Relaxed structures from a DFT study of the Te vacancy at the Cd core of the 30° Shockley partial in CdTe (F-43m)

They can include metastable forms and reference structures, such as a clean host or a free molecule. Learned potentials proposed many of the starting structures, and made any amorphous part.

The defect in the dipole's cell (Cd288Te287), relaxed in r2SCAN:
575
Lattice="24.8616 -22.7179 1.0841 23.4425 22.7179 -1.3517 0 0 18.5481" pbc="T T T"
Cd 33.193 11.853 -0.663
Cd 17.076 11.773 -0.552
Te 17.112 14.64 -0.555
Te 19.809 7.062 -0.487
Cd 30.539 8.07 -0.515
Te 22.474 10.848 -0.485
Te 30.523 10.891 -0.541
Cd 25.15 11.805 -0.482
Te 25.17 14.645 -0.462
Cd 19.808 15.565 -0.474
Cd 27.848 15.615 -0.504
Te 27.889 7.088 -0.442
Cd 22.485 8.002 -0.442
Te 19.867 18.416 -0.397
Te 27.893 18.448 -0.423
Cd 22.564 19.377 -0.378
Te 33.591 3.38 -0.32
Cd 27.98 4.255 -0.345
Cd 36.393 4.163 -0.228
Te 30.995 -0.457 -0.097
Cd 17.451 0.376 -0.057
Cd 25.536 0.471 -0.134
Cd 33.619 0.563 0.004
Te 20.365 -4.255 0.125
Te 28.465 -4.233 0.07
Cd 23.023 -3.31 0.059
Cd 31.145 -3.304 0.122
Te 36.59 -4.149 0.2
Te 17.769 -8.053 0.341
Cd 36.586 -7.041 0.328
Cd 15.048 -3.251 0.341
Cd 12.422 -7.084 0.61
Cd 39.265 -3.232 0.573
Te 9.746 -8.052 0.732
Te 12.403 -4.289 0.686
Cd 7.136 -3.285 0.846
Te 47.563 -0.495 0.848
Te 39.356 -0.312 0.838
Cd 44.913 0.465 0.899
Te 7.226 -0.451 0.963
Cd 4.59 0.502 1.083
Cd 39.364 4.148 1.092
Cd 37.402 1.817 1.19
Te 4.856 3.337 1.317
Cd 7.583 4.258 1.332
Te 39.825 6.969 1.373
Te 7.646 7.114 1.436
Te 13.115 3.182 1.613
Cd 10.364 7.991 1.55
Cd 34.54 8.086 1.567
Te 34.544 10.897 1.641
Cd 13.063 11.812 1.638
Te 15.756 7.042 1.733
Cd 15.775 4.172 1.783
Cd 31.977 4.316 1.824
Te 31.895 7.129 1.805
Cd 18.436 7.983 1.823
Te 18.437 10.843 1.771
Te 26.503 10.868 1.836
Cd 21.12 11.78 1.831
Cd 29.171 11.836 1.781
Te 21.15 14.63 1.843
Te 29.181 14.664 1.809
Te 21.272 3.303 1.939
Te 23.859 7.08 1.884
Cd 26.526 8.033 1.872
Cd 23.834 15.587 1.86
Te 23.888 18.429 1.936
Cd 26.576 19.404 1.903
Cd 13.591 0.309 1.983
Te 29.354 3.3 1.972
Cd 23.938 4.24 1.975
Te 26.9 -0.485 2.193
Te 35.3 -0.126 2.229
Cd 21.517 0.474 2.174
Cd 29.548 0.468 2.168
Te 18.88 -0.486 2.256
Cd 24.359 -18.441 2.431
Te 24.391 -4.262 2.38
Te 32.611 -4.135 2.441
Cd 19.012 -3.31 2.448
Cd 27.06 -3.323 2.37
Te 21.665 -19.422 2.499
Te 24.455 -15.603 2.516
Cd 27.147 -14.642 2.491
Te 27.185 -11.795 2.517
Cd 29.874 -10.84 2.534
Te 21.773 -8.06 2.535
Te 29.897 -7.982 2.49
Cd 24.443 -7.101 2.479
Cd 32.584 -7.018 2.545
Cd 35.281 -3.063 2.463
Cd 19.073 -14.722 2.595
Te 35.241 -11.852 2.617
Cd 21.776 -10.896 2.558
Te 37.939 -8.025 2.647
Te 16.376 -4.294 2.624
Te 19.102 -11.885 2.654
Cd 16.424 -7.104 2.665
Cd 13.775 -10.864 2.838
Cd 40.626 -7.089 2.822
Te 13.757 -8.057 2.911
Te 40.657 -4.212 2.866
Cd 11.125 -3.282 3.031
Cd 43.384 -3.337 2.992
Cd 8.416 -7.084 3.057
Te 8.442 -4.265 3.145
Cd 40.876 0.514 3.129
Te 43.509 -0.485 3.19
Te 11.186 -0.477 3.327
Cd 8.576 0.534 3.263
Te 3.249 -0.471 3.393
Cd 0.6 0.483 3.44
Te 40.908 3.345 3.413
Te 8.941 3.346 3.656
Cd 38.642 8.079 3.701
Cd 11.714 4.181 3.861
Te 11.695 7.052 3.892
Te 35.903 7.264 3.942
Cd 14.392 7.963 4.047
Te 14.4 10.843 3.969
Cd 33.185 11.854 3.963
Te 17.213 3.283 4.146
Cd 30.537 8.066 4.134
Te 30.52 10.888 4.097
Cd 17.081 11.79 4.078
Te 17.105 14.657 4.059
Cd 27.851 15.616 4.135
Te 33.157 3.293 4.242
Cd 19.882 4.223 4.248
Te 19.814 7.073 4.155
Te 27.887 7.089 4.195
Cd 22.491 8.008 4.199
Te 22.477 10.853 4.153
Cd 25.154 11.806 4.158
Te 25.172 14.645 4.175
Cd 19.804 15.57 4.156
Te 19.859 18.424 4.22
Te 27.895 18.449 4.211
Te 25.319 3.3 4.303
Cd 27.974 4.259 4.275
Cd 22.558 19.383 4.255
Cd 33.566 0.468 4.413
Te 14.905 -0.507 4.493
Te 22.885 -0.479 4.502
Te 30.924 -0.488 4.496
Cd 25.535 0.47 4.498
Cd 35.512 4.633 4.548
Cd 17.526 0.471 4.577
Te 25.679 -19.4 4.738
Cd 20.217 -18.455 4.742
Cd 28.384 -18.44 4.722
Te 28.443 -4.253 4.696
Cd 23.03 -3.311 4.692
Cd 31.121 -3.331 4.726
Te 28.475 -15.595 4.805
Cd 23.104 -14.665 4.829
Cd 31.178 -14.664 4.84
Cd 25.816 -10.876 4.829
Te 25.81 -8.034 4.797
Cd 28.49 -7.1 4.796
Te 20.375 -4.266 4.764
Te 36.615 -4.154 4.809
Te 20.412 -15.632 4.909
Te 23.133 -11.829 4.87
Te 31.207 -11.806 4.853
Cd 33.907 -10.897 4.931
Te 33.914 -8.02 4.867
Cd 20.435 -7.091 4.855
Cd 36.589 -7.049 4.939
Cd 15.03 -3.285 4.94
Cd 17.798 -10.876 4.975
Te 17.773 -8.06 4.975
Te 15.122 -11.829 5.137
Cd 12.422 -7.092 5.245
Cd 39.324 -3.37 5.233
Te 12.398 -4.288 5.344
Te 9.742 -8.047 5.366
Cd 7.139 -3.289 5.476
Te 39.601 -0.497 5.52
Te 47.54 -0.487 5.475
Cd 44.887 0.474 5.516
Te 7.242 -0.454 5.587
Cd 4.604 0.501 5.715
Cd 12.498 0.303 5.826
Te 4.864 3.335 5.947
Cd 39.957 4.37 5.878
Cd 7.597 4.25 5.987
Te 39.917 7.166 6.043
Cd 37.197 0.677 6.133
Te 7.647 7.106 6.077
Te 13.032 3.172 6.181
Cd 10.37 7.967 6.229
Te 37.271 3.451 6.333
Cd 34.525 8.165 6.303
Te 34.533 10.96 6.295
Cd 13.052 11.808 6.271
Cd 15.746 4.078 6.443
Te 15.735 6.978 6.374
Te 18.425 10.825 6.401
Cd 29.174 11.833 6.424
Te 29.179 14.66 6.448
Te 23.864 7.079 6.523
Te 31.898 7.118 6.45
Cd 18.405 7.958 6.462
Cd 26.53 8.028 6.518
Te 26.505 10.864 6.476
Cd 21.109 11.769 6.469
Te 21.143 14.623 6.473
Cd 23.829 15.581 6.495
Cd 26.577 19.401 6.539
Te 21.281 3.302 6.583
Te 29.265 3.286 6.639
Cd 23.946 4.24 6.615
Cd 31.866 4.299 6.589
Te 23.886 18.426 6.564
Te 26.895 -0.489 6.826
Te 34.832 -0.515 6.836
Cd 21.526 0.471 6.808
Cd 29.55 0.462 6.806
Te 18.889 -0.479 6.888
Te 21.588 -19.406 7.049
Cd 24.3 -18.454 7.03
Te 24.392 -4.254 7.018
Cd 27.062 -3.325 7.005
Te 24.433 -15.616 7.139
Cd 27.127 -14.665 7.12
Te 27.159 -11.82 7.147
Te 29.844 -8.037 7.124
Cd 24.458 -7.089 7.114
Te 32.493 -4.266 7.07
Cd 35.187 -3.379 7.114
Cd 18.997 -3.307 7.066
Cd 21.818 -10.857 7.197
Cd 29.848 -10.888 7.167
Te 21.785 -8.029 7.176
Cd 32.531 -7.126 7.178
Cd 19.162 -14.62 7.251
Te 35.236 -11.871 7.26
Te 19.14 -11.804 7.294
Te 37.93 -8.033 7.274
Cd 16.427 -7.085 7.291
Te 16.362 -4.28 7.252
Cd 13.786 -10.862 7.471
Te 13.764 -8.052 7.543
Cd 40.633 -7.153 7.476
Te 40.693 -4.286 7.543
Cd 43.407 -3.368 7.637
Cd 8.413 -7.088 7.698
Cd 11.086 -3.224 7.662
Te 8.427 -4.27 7.785
Te 43.584 -0.518 7.847
Cd 40.975 0.509 7.847
Cd 8.642 0.424 7.903
Te 3.251 -0.472 8.019
Cd 0.599 0.482 8.062
Te 11.233 -0.491 8.152
Te 41.157 3.319 8.201
Te 8.919 3.281 8.304
Cd 38.581 8.118 8.378
Cd 11.694 4.036 8.518
Te 11.698 6.954 8.542
Te 35.9 7.192 8.587
Te 14.388 10.825 8.598
Cd 33.179 11.875 8.637
Cd 35.865 4.393 8.681
Cd 14.369 7.947 8.668
Te 30.521 10.887 8.74
Cd 17.076 11.757 8.717
Te 17.112 14.621 8.712
Te 17.207 3.235 8.794
Te 19.811 7.064 8.788
Te 27.89 7.088 8.841
Cd 22.49 7.999 8.839
Cd 30.544 8.064 8.78
Te 22.476 10.847 8.789
Cd 25.154 11.801 8.798
Te 25.169 14.641 8.811
Cd 19.806 15.553 8.795
Cd 27.85 15.611 8.776
Te 33.283 3.321 8.871
Cd 19.863 4.21 8.882
Te 19.874 18.405 8.869
Te 27.891 18.445 8.85
Cd 22.57 19.371 8.894
Te 14.871 -0.556 8.964
Te 25.298 3.294 8.959
Cd 27.941 4.258 8.966
Te 22.88 -0.478 9.144
Cd 25.533 0.464 9.136
Te 30.875 -0.513 9.153
Cd 17.455 0.377 9.22
Cd 33.482 0.512 9.16
Te 25.656 -19.397 9.337
Cd 28.367 -18.45 9.34
Te 28.424 -4.265 9.338
Cd 23.021 -3.31 9.328
Cd 20.408 -18.442 9.441
Te 28.463 -15.604 9.435
Te 25.806 -8.035 9.437
Cd 28.485 -7.11 9.439
Te 20.362 -4.249 9.396
Cd 31.103 -3.356 9.377
Cd 31.164 -14.673 9.472
Cd 23.143 -14.65 9.475
Te 23.148 -11.817 9.511
Te 31.198 -11.818 9.489
Cd 25.829 -10.874 9.471
Te 33.906 -8.039 9.507
Cd 20.432 -7.074 9.495
Te 36.615 -4.212 9.471
Te 20.462 -15.613 9.554
Cd 17.805 -10.852 9.622
Cd 33.897 -10.906 9.566
Te 17.769 -8.037 9.612
Cd 36.593 -7.099 9.591
Cd 15.051 -3.248 9.614
Te 15.125 -11.792 9.784
Cd 12.428 -7.083 9.882
Cd 39.326 -3.39 9.864
Te 9.745 -8.033 10.013
Te 12.406 -4.286 9.959
Cd 7.137 -3.292 10.124
Te 47.586 -0.501 10.118
Te 7.225 -0.456 10.236
Te 39.59 -0.511 10.158
Cd 44.942 0.464 10.171
Cd 4.589 0.498 10.351
Te 4.841 3.335 10.578
Cd 7.571 4.25 10.6
Cd 39.953 4.376 10.554
Te 7.637 7.105 10.707
Te 39.928 7.175 10.672
Cd 10.357 7.977 10.823
Cd 37.238 0.741 10.853
Te 13.113 3.181 10.887
Cd 34.548 8.117 10.931
Te 34.543 10.925 10.935
Cd 13.057 11.786 10.912
Te 37.266 3.498 10.969
Te 15.752 7.042 11.008
Te 18.431 10.841 11.049
Cd 15.773 4.172 11.057
Te 31.91 7.11 11.09
Cd 18.433 7.98 11.098
Te 26.509 10.863 11.117
Cd 21.116 11.776 11.104
Cd 29.181 11.829 11.071
Te 21.145 14.625 11.117
Te 29.184 14.658 11.088
Cd 23.83 15.582 11.133
Te 21.282 3.306 11.224
Cd 31.946 4.291 11.2
Te 23.868 7.079 11.166
Cd 26.538 8.026 11.166
Te 23.888 18.425 11.21
Cd 26.575 19.402 11.178
Cd 13.591 0.307 11.258
Te 29.321 3.291 11.276
Cd 23.952 4.238 11.282
Te 18.887 -0.481 11.533
Te 26.881 -0.489 11.472
Te 34.868 -0.504 11.485
Cd 21.527 0.476 11.454
Cd 29.529 0.463 11.463
Cd 27.052 -3.324 11.646
Te 21.701 -19.422 11.747
Cd 24.389 -18.447 11.69
Te 24.384 -4.253 11.654
Te 32.493 -4.268 11.713
Cd 19.017 -3.305 11.725
Te 24.461 -15.609 11.788
Cd 27.149 -14.659 11.765
Te 27.17 -11.815 11.79
Cd 21.821 -10.852 11.834
Cd 29.858 -10.887 11.808
Te 21.783 -8.026 11.811
Te 29.847 -8.037 11.765
Cd 24.455 -7.088 11.753
Cd 32.535 -7.13 11.82
Cd 35.183 -3.376 11.754
Cd 19.174 -14.617 11.881
Te 35.233 -11.87 11.892
Te 19.145 -11.801 11.932
Te 37.935 -8.055 11.927
Cd 16.428 -7.094 11.941
Te 16.38 -4.285 11.899
Cd 13.779 -10.855 12.121
Cd 40.635 -7.163 12.116
Te 13.762 -8.046 12.185
Te 40.694 -4.296 12.181
Cd 43.408 -3.374 12.276
Cd 11.126 -3.285 12.306
Cd 8.421 -7.093 12.352
Te 8.443 -4.271 12.426
Te 43.596 -0.525 12.477
Cd 8.574 0.531 12.537
Cd 40.987 0.505 12.479
Te 11.185 -0.479 12.601
Te 3.259 -0.473 12.667
Cd 0.612 0.482 12.716
Te 41.195 3.31 12.845
Te 8.933 3.345 12.928
Cd 38.611 8.108 13.023
Cd 11.707 4.179 13.134
Te 11.689 7.05 13.168
Te 35.924 7.197 13.237
Cd 35.866 4.407 13.31
Cd 14.387 7.961 13.323
Te 14.394 10.839 13.252
Cd 33.21 11.824 13.293
Te 17.211 3.283 13.421
Te 19.812 7.073 13.431
Cd 30.569 8.049 13.425
Te 22.474 10.853 13.427
Te 30.534 10.874 13.383
Cd 17.078 11.777 13.365
Cd 25.151 11.806 13.431
Te 17.106 14.641 13.369
Te 25.169 14.645 13.448
Cd 19.805 15.556 13.437
Cd 27.849 15.616 13.409
Te 33.302 3.311 13.521
Cd 19.88 4.224 13.525
Te 27.911 7.082 13.484
Cd 22.489 8.009 13.474
Te 19.869 18.408 13.515
Te 27.894 18.449 13.486
Cd 22.565 19.375 13.536
Te 25.359 3.308 13.606
Cd 28.029 4.25 13.628
Te 14.905 -0.508 13.769
Te 22.899 -0.47 13.784
Te 30.889 -0.506 13.793
Cd 25.552 0.476 13.794
Cd 33.506 0.503 13.816
Cd 17.526 0.47 13.853
Te 25.686 -19.4 14.014
Cd 28.39 -18.446 13.996
Te 20.381 -4.254 14.043
Te 28.422 -4.26 13.975
Cd 23.038 -3.302 13.975
Cd 31.099 -3.347 14.017
Cd 20.433 -18.435 14.084
Te 28.476 -15.6 14.083
Cd 31.179 -14.674 14.117
Cd 23.147 -14.646 14.113
Te 23.151 -11.813 14.148
Te 31.204 -11.819 14.132
Cd 25.831 -10.869 14.109
Te 25.806 -8.03 14.076
Te 33.909 -8.046 14.148
Cd 20.441 -7.078 14.137
Cd 28.485 -7.104 14.077
Te 36.615 -4.206 14.107
Te 20.466 -15.608 14.191
Cd 33.906 -10.918 14.212
Cd 36.59 -7.09 14.229
Cd 15.03 -3.286 14.217
Cd 17.807 -10.856 14.261
Te 17.778 -8.041 14.255
Te 15.13 -11.798 14.423
Cd 12.423 -7.096 14.524
Cd 39.33 -3.385 14.498
Te 12.398 -4.291 14.62
Te 9.751 -8.071 14.658
Cd 7.139 -3.289 14.752
Te 39.618 -0.521 14.788
Te 47.574 -0.497 14.759
Cd 44.927 0.468 14.812
Te 7.243 -0.454 14.863
Cd 4.605 0.503 14.993
Cd 12.496 0.303 15.1
Te 4.865 3.337 15.228
Cd 39.95 4.333 15.179
Cd 7.598 4.251 15.263
Te 39.923 7.148 15.324
Te 7.649 7.108 15.358
Cd 37.267 0.727 15.479
Te 13.027 3.172 15.454
Cd 10.371 7.971 15.508
Te 37.27 3.484 15.605
Te 15.731 6.978 15.649
Cd 34.604 8.017 15.627
Te 34.564 10.848 15.597
Cd 13.054 11.816 15.556
Cd 15.74 4.078 15.715
Te 31.934 7.098 15.745
Cd 18.401 7.956 15.738
Te 18.425 10.822 15.686
Te 26.503 10.867 15.748
Cd 21.108 11.769 15.744
Cd 29.172 11.833 15.693
Te 29.178 14.66 15.72
Te 23.864 7.081 15.795
Cd 26.531 8.033 15.786
Te 21.145 14.621 15.756
Cd 23.829 15.582 15.771
Te 23.889 18.425 15.847
Cd 26.578 19.402 15.815
Te 21.283 3.303 15.858
Te 29.439 3.314 15.946
Cd 23.948 4.242 15.893
Cd 32.108 4.282 15.924
Te 26.93 -0.468 16.121
Te 34.881 -0.475 16.148
Cd 21.527 0.472 16.085
Cd 29.589 0.483 16.126
Te 18.889 -0.479 16.164
Cd 24.369 -18.447 16.342
Te 32.494 -4.253 16.347
Te 24.405 -4.242 16.3
Cd 18.997 -3.308 16.345
Cd 27.076 -3.306 16.293
Te 21.679 -19.42 16.415
Te 24.454 -15.609 16.43
Cd 27.144 -14.655 16.403
Te 27.167 -11.811 16.43
Cd 29.855 -10.878 16.445
Te 29.848 -8.028 16.402
Cd 24.464 -7.078 16.396
Cd 32.535 -7.112 16.449
Cd 35.177 -3.336 16.378
Cd 19.154 -14.626 16.513
Te 35.238 -11.867 16.547
Cd 21.824 -10.852 16.472
Te 21.792 -8.023 16.455
Te 16.362 -4.283 16.531
Te 19.149 -11.807 16.568
Te 37.93 -8.023 16.576
Cd 16.424 -7.089 16.573
Cd 13.773 -10.866 16.753
Te 13.76 -8.057 16.825
Cd 40.626 -7.118 16.768
Te 40.67 -4.246 16.849
Cd 43.396 -3.366 16.916
Cd 11.085 -3.225 16.936
Cd 8.413 -7.089 16.974
Te 8.427 -4.272 17.06
Te 43.58 -0.52 17.116
Cd 8.643 0.427 17.178
Cd 40.965 0.488 17.167
Te 3.257 -0.472 17.3
Te 11.232 -0.492 17.426
Cd 0.607 0.483 17.354
Te 41.129 3.302 17.518
Te 8.922 3.284 17.58
Cd 38.57 8.11 17.659
Cd 11.696 4.04 17.794
Te 11.702 6.959 17.82
Te 35.976 6.981 17.926
Cd 14.372 7.952 17.945
Te 14.393 10.832 17.879
Te 17.2 3.233 18.064
Cd 19.854 4.209 18.15
Te 14.867 -0.559 18.237
Te 25.327 3.301 18.221
Te 22.884 -0.477 18.419
Cd 28.387 -18.442 18.632
Te 25.684 -19.399 18.657
Cd 20.377 -18.436 18.744
Te 28.474 -15.594 18.72
Te 25.823 -8.02 18.715
Cd 28.502 -7.081 18.72
Te 20.449 -15.613 18.826
Cd 31.172 -14.657 18.752
Cd 23.134 -14.647 18.753
Te 23.148 -11.814 18.789
Te 31.207 -11.8 18.769
Cd 25.83 -10.862 18.75
Cd 33.902 -10.878 18.846
Te 33.91 -8.007 18.785
Cd 20.43 -7.08 18.773
Cd 17.805 -10.869 18.896
Te 15.124 -11.81 19.06
